compound	case	functional	remark	result
amorphous Ga-Zn oxide (Ga:Zn = 1:5)	Zn atom (bonded to 4 O; 2.42 Å from the defect) at interstitial H (charge -1; as a hydroxyl; nearest metals Zn at 2.4 Å, Zn at 2.4 Å, Zn at 2.5 Å, Ga at 2.6 Å and Zn at 2.8 Å)	HSE06 on r2SCAN geometries	such values missed their lab check; a learned potential made the glass; metals trap two of the electrons, and in HSE06 such forms are almost never as stable as charge +1	quadrupole coupling C_Q of ⁶⁷Zn 19.2 MHz
a-In-Zn-O (cation ratio In:Zn = 1:2)	Zn atom (bonded to 4 O; 3.93 Å from the defect) at interstitial H (charge +1; as a hydroxyl; nearest metals Zn at 2.4 Å, Zn at 2.5 Å, Zn at 2.6 Å, In at 2.7 Å and Zn at 3.0 Å)	r2SCAN	such values missed their lab check; a learned potential made the glass	quadrupole coupling C_Q of ⁶⁷Zn 24.1 MHz; field-gradient asymmetry η 0.22
amorphous Ga-Zn oxide (Ga:Zn = 1:1)	Zn atom (bonded to 4 O; 2.79 Å from the defect) at interstitial H (charge -1; as a hydroxyl; nearest metals Ga at 2.5 Å, Zn at 2.6 Å, Zn at 2.8 Å, Zn at 2.8 Å and Ga at 3.1 Å)	LAK on r2SCAN geometries	such values missed their lab check; a learned potential made the glass; metals trap two of the electrons; includes a lasting rearrangement of the glass	quadrupole coupling C_Q of ⁶⁷Zn -22.5 MHz
amorphous phase of In-Ga-Zn-O with 1:3:6 cation stoichiometry	Zn atom (bonded to 5 O; 3.20 Å from the defect) at interstitial H (charge -1; as H on metal; nearest metals Zn at 1.7 Å, Ga at 1.9 Å, Ga at 2.8 Å, In at 2.8 Å and Zn at 2.9 Å)	HSE06 on r2SCAN geometries	such values missed their lab check; a learned potential made the glass; usually not the lowest form at this charge	quadrupole coupling C_Q of ⁶⁷Zn -12.0 MHz
a-In-Zn-O (cation ratio In:Zn = 1:1)	Zn atom (bonded to 4 O; 3.54 Å from the defect) at interstitial H (charge -1; as a hydroxyl; nearest metals Zn at 2.5 Å, Zn at 2.5 Å, In at 2.6 Å, In at 2.9 Å and In at 3.1 Å)	r2SCAN	such values missed their lab check; a learned potential made the glass; it may ionize in a larger cell; metals trap two of the electrons, and in HSE06 such forms are almost never as stable as charge +1; includes a lasting rearrangement of the glass	quadrupole coupling C_Q of ⁶⁷Zn 26.1 MHz; field-gradient asymmetry η 0.49
amorphous phase of In-Ga-Zn-O with 1:4:1 cation stoichiometry	Zn atom (bonded to 4 O; 3.77 Å from the defect) at an O vacancy (charge 0; the missing O was bonded to 1 In and 2 Ga; nearest metals Ga at 1.8 Å, In at 1.8 Å, Ga at 2.6 Å, Ga at 3.3 Å and Ga at 3.3 Å)	LAK on r2SCAN geometries	such values missed their lab check; a learned potential made the glass	quadrupole coupling C_Q of ⁶⁷Zn 26.6 MHz
a-Ga-Zn-O (cation ratio Ga:Zn = 1:2)	Zn atom (bonded to 4 O; 3.84 Å from the defect) (the higher in coupling of 2 such) at an O vacancy (charge 0; the missing O was bonded to 4 Zn; nearest metals Zn at 1.5 Å, Zn at 1.6 Å, Zn at 1.9 Å, Zn at 2.2 Å and Zn at 3.1 Å)	r2SCAN	such values missed their lab check; a learned potential made the glass	quadrupole coupling C_Q of ⁶⁷Zn 28.9 MHz; field-gradient asymmetry η 0.81
InGaZnO4 in the amorphous state	Zn atom (bonded to 4 O; 3.58 Å from the defect) at an O vacancy with one H 2.1 Å away (charge -1; as H on metal; the missing O was bonded to 1 Ga and 2 Zn; the metals nearest to the vacant site are Zn at 1.4 Å, Ga at 1.6 Å, Zn at 2.8 Å, Zn at 3.4 Å and Zn at 3.6 Å)	r2SCAN	such values missed their lab check; a learned potential made the glass; metals trap two of the electrons, and in HSE06 such forms are almost never as stable as charge +1	quadrupole coupling C_Q of ⁶⁷Zn 44.5 MHz; field-gradient asymmetry η 0.43
amorphous phase of In-Ga-Zn-O with 1:1:2 cation stoichiometry	Zn atom (bonded to 4 O; 2.39 Å from the defect) at interstitial H (charge -1; as a hydroxyl; nearest metals Zn at 2.4 Å, Zn at 2.4 Å, Zn at 2.5 Å, Zn at 2.8 Å and In at 2.9 Å)	LAK on r2SCAN geometries	such values missed their lab check; a learned potential made the glass; it may ionize in a larger cell; metals trap two of the electrons, and in HSE06 such forms are almost never as stable as charge +1; includes a lasting rearrangement of the glass	quadrupole coupling C_Q of ⁶⁷Zn -21.1 MHz
amorphous phase of In-Ga-Zn-O with 3:2:1 cation stoichiometry	Zn atom (bonded to 4 O; 3.80 Å from the defect) at an O vacancy holding one H (charge -1; as H on metal; the missing O was bonded to 2 In, 1 Ga and 1 Zn; nearest metals Ga at 2.1 Å, In at 2.1 Å, Zn at 2.5 Å, In at 2.5 Å and In at 3.6 Å)	r2SCAN	such values missed their lab check; a learned potential made the glass; metals trap two of the electrons, and in HSE06 such forms are almost never as stable as charge +1; includes a lasting rearrangement of the glass	quadrupole coupling C_Q of ⁶⁷Zn 35.7 MHz; field-gradient asymmetry η 0.51
amorphous In-Zn oxide (In:Zn = 1:5)	Zn atom (bonded to 4 O; 2.05 Å from the defect) at an O vacancy with one H 4.0 Å away (charge -1; as H on metal; the missing O was bonded to 4 Zn; the metals nearest to the vacant site are In at 1.9 Å, Zn at 2.0 Å, Zn at 2.0 Å, Zn at 2.0 Å and In at 3.2 Å)	LAK on r2SCAN geometries	such values missed their lab check; a learned potential made the glass; it may ionize in a larger cell; metals trap two of the electrons, and in HSE06 such forms are almost never as stable as charge +1	quadrupole coupling C_Q of ⁶⁷Zn 17.3 MHz
a-Ga-Zn-O (cation ratio Ga:Zn = 2:1)	Zn atom (bonded to 4 O; 3.30 Å from the defect) at an O vacancy (charge +2; the missing O was bonded to 3 Ga; nearest metals Ga at 2.5 Å, Ga at 3.3 Å, Zn at 3.3 Å, Zn at 3.4 Å and Ga at 3.5 Å)	r2SCAN	such values missed their lab check; a learned potential made the glass; includes a lasting rearrangement of the glass	quadrupole coupling C_Q of ⁶⁷Zn -16.8 MHz; field-gradient asymmetry η 0.71
amorphous phase of In-Ga-Zn-O with 2:1:3 cation stoichiometry	Zn atom (bonded to 4 O at 1.94 to 2.08 Å), melt-quench model no. 3, without defects	r2SCAN	such values missed their lab check; a learned potential made the glass	quadrupole coupling C_Q of ⁶⁷Zn 19.2 MHz; field-gradient asymmetry η 0.25
a-In-Zn-O (cation ratio In:Zn = 1:3)	Zn atom (bonded to 4 O; 3.94 Å from the defect) at an O vacancy (charge 0; the missing O was bonded to 4 Zn; nearest metals Zn at 1.2 Å, Zn at 1.5 Å, Zn at 2.6 Å, Zn at 3.0 Å and Zn at 3.0 Å)	r2SCAN	such values missed their lab check; a learned potential made the glass; it may ionize in a larger cell; includes a lasting rearrangement of the glass	quadrupole coupling C_Q of ⁶⁷Zn -12.6 MHz; field-gradient asymmetry η 0.17
a-In-Zn-O (cation ratio In:Zn = 2:1)	Zn atom (bonded to 5 O; to 4 O without the defect; 2.40 Å from the defect) at interstitial H (charge -1; as a hydroxyl; nearest metals Zn at 2.4 Å, In at 2.5 Å, Zn at 2.8 Å, Zn at 2.8 Å and Zn at 2.9 Å)	LAK on r2SCAN geometries	such values missed their lab check; a learned potential made the glass; it may ionize in a larger cell; metals trap two of the electrons, and in HSE06 such forms are almost never as stable as charge +1; includes a lasting rearrangement of the glass	quadrupole coupling C_Q of ⁶⁷Zn 28.1 MHz
amorphous Ga-Zn oxide (Ga:Zn = 5:1)	Zn atom (bonded to 4 O; 3.58 Å from the defect) at an O vacancy holding one H (charge -1; as H on metal; the missing O was bonded to 3 Ga; nearest metals Ga at 1.6 Å, Ga at 1.7 Å, Ga at 2.2 Å, Ga at 3.2 Å and Ga at 3.3 Å)	r2SCAN	such values missed their lab check; a learned potential made the glass; metals trap two of the electrons	quadrupole coupling C_Q of ⁶⁷Zn -26.0 MHz; field-gradient asymmetry η 0.48
amorphous phase of In-Ga-Zn-O with 5:1:6 cation stoichiometry	Zn atom (bonded to 4 O; 2.81 Å from the defect) at an O vacancy (charge +2; the missing O was bonded to 2 In and 2 Zn; nearest metals Zn at 2.1 Å, In at 2.2 Å, In at 2.6 Å, Zn at 2.8 Å and Zn at 3.1 Å)	LAK on r2SCAN geometries	such values missed their lab check; a learned potential made the glass	quadrupole coupling C_Q of ⁶⁷Zn 44.9 MHz
amorphous phase of In-Ga-Zn-O with 2:1:2 cation stoichiometry	Zn atom (bonded to 4 O; 3.04 Å from the defect) at an O vacancy holding one H (charge -1; as H on metal; the missing O was bonded to 1 In, 1 Ga and 1 Zn; nearest metals Ga at 1.5 Å, Zn at 1.9 Å, In at 2.0 Å, Zn at 3.4 Å and Zn at 3.7 Å)	LAK on r2SCAN geometries	such values missed their lab check; a learned potential made the glass; it may ionize in a larger cell; metals trap two of the electrons, and in HSE06 such forms are almost never as stable as charge +1	quadrupole coupling C_Q of ⁶⁷Zn 15.4 MHz